yttrium zinc telluride (Y4ZnTe3) [Cmmm]
functional: r2SCAN+rVV10
spectral width of the hyperbolic region: 0.00 eV
chroma in the L*a*b* color space: 7
color coordinate L*: 61
a* value: 6
CIE b*: 3
minimum ħω_p over polarizations: 2.23 eV

zirconium niobium carbide (Zr3NbC4) [Cmmm]
functional: r2SCAN
spectral width of the hyperbolic region: 0.00 eV
chroma in the L*a*b* color space: 1
color coordinate L*: 70
a* value: -1
CIE b*: -1
minimum ħω_p over polarizations: 4.99 eV

La3Ag2Tl intermetallic [P-3m1]
functional: r2SCAN
spectral width of the hyperbolic region: 0.00 eV
chroma in the L*a*b* color space: 9
color coordinate L*: 80
a* value: -7
CIE b*: 7
minimum ħω_p over polarizations: 2.59 eV

Ti5Mo3 intermetallic [Pmm2]
functional: r2SCAN+rVV10
spectral width of the hyperbolic region: 0.00 eV
chroma in the L*a*b* color space: 3
color coordinate L*: 80
a* value: 0.00
CIE b*: 3
minimum ħω_p over polarizations: 3.50 eV

FeSiB [C2/m]
functional: r2SCAN
spectral width of the hyperbolic region: 0.00 eV
chroma in the L*a*b* color space: 1
color coordinate L*: 76
a* value: 0.00
CIE b*: 1
minimum ħω_p over polarizations: 0.77 eV

Co5Ni3 [Cmmm]
functional: r2SCAN
spectral width of the hyperbolic region: 0.00 eV
chroma in the L*a*b* color space: 5
color coordinate L*: 82
a* value: 4
CIE b*: -2
minimum ħω_p over polarizations: 6.73 eV

ditantalum silicide [I4/mcm]
functional: r2SCAN
spectral width of the hyperbolic region: 0.00 eV
chroma in the L*a*b* color space: 1
color coordinate L*: 77
a* value: -1
CIE b*: 0.0
minimum ħω_p over polarizations: 3.34 eV

YCoSn intermetallic [Pnma]
functional: r2SCAN
spectral width of the hyperbolic region: 0.00 eV
chroma in the L*a*b* color space: 0.0
color coordinate L*: 71.7
a* value: 0.00
CIE b*: 0.0
minimum ħω_p over polarizations: 1.48 eV

Ta3WTe2S6 [Imm2]
functional: r2SCAN
spectral width of the hyperbolic region: 0.47 eV
color coordinate L*: 63
a* value: -1
CIE b*: -3
minimum ħω_p over polarizations: 0.51 eV
plasma frequency anisotropy ωp,mid/ωp,max along the principal axes: 0.75

VFeAs2 [Pmc21]
functional: r2SCAN
spectral width of the hyperbolic region: 0.00 eV
chroma in the L*a*b* color space: 5
color coordinate L*: 76
a* value: -2
CIE b*: 4
minimum ħω_p over polarizations: 0.58 eV

Sc3Cu4Si4 [Immm]
functional: r2SCAN
spectral width of the hyperbolic region: 0.00 eV
chroma in the L*a*b* color space: 2
color coordinate L*: 76
a* value: -1
CIE b*: 1.9
minimum ħω_p over polarizations: 2.40 eV

zirconium tantalum carbide (ZrTaC2) [R-3m]
functional: r2SCAN
spectral width of the hyperbolic region: 0.00 eV
chroma in the L*a*b* color space: 11
color coordinate L*: 58.1
a* value: 5
CIE b*: -10
minimum ħω_p over polarizations: 6.08 eV

HoCoSi2 [Cmcm]
functional: r2SCAN
spectral width of the hyperbolic region: 0.00 eV
chroma in the L*a*b* color space: 2
color coordinate L*: 69.3
a* value: 2
CIE b*: 0.0
minimum ħω_p over polarizations: 2.79 eV

AlB2-type TiB2 [P6/mmm]
functional: r2SCAN
spectral width of the hyperbolic region: 0.00 eV
chroma in the L*a*b* color space: 5
color coordinate L*: 79
a* value: 0.00
CIE b*: 4.7
minimum ħω_p over polarizations: 3.55 eV

scandium telluride (Sc3Te4) [R3m]
functional: r2SCAN
spectral width of the hyperbolic region: 0.25 eV
chroma in the L*a*b* color space: 4
color coordinate L*: 68
a* value: -4
CIE b*: -1
minimum ħω_p over polarizations: 0.21 eV

zirconium carbide (Zr5C4) [P-1]
functional: r2SCAN
spectral width of the hyperbolic region: 0.00 eV
chroma in the L*a*b* color space: 2
color coordinate L*: 72
a* value: -1
CIE b*: 1.8
minimum ħω_p over polarizations: 2.63 eV